Simulation summary

Hf4TiCN4 (I4/m); r²SCAN; N(E) within ~0.4 eV of E_F 0.322 states/eV per atom